{"compound": "rhombohedral Mn9Ti2Sc", "space_group": "#166", "method": "r2SCAN", "bulk modulus [GPa]": 69}
{"compound": "orthorhombic MgLaRbS3", "space_group": "#63", "method": "r2SCAN+rVV10", "volume [Å³/atom]": 28.9}
{"compound": "monoclinic C12H8CuN6O7", "space_group": "#15", "method": "r2SCAN+rVV10", "electrons per atom (filled shells, N 2p)": 2.9, "band centre from the valence band top (filled shells, N 2p) [eV]": -5.64, "electrons per atom (filled shells, H 1s)": 0.7, "band centre from the valence band top (filled shells, H 1s) [eV]": -6.18}
{"compound": "monoclinic R-13B1 (CBrF3)", "space_group": "#14", "method": "r2SCAN+rVV10", "electron density of states mass [m_e]": 3.7, "effective density of conduction states at 300 K [per cm³]": 1.8e+20, "distance to the next conduction band [eV]": 0.10, "hole mass [m_e]": 8.8, "hole density of states mass [m_e]": 14, "effective density of valence states at 300 K [per cm³]": 1.3e+21}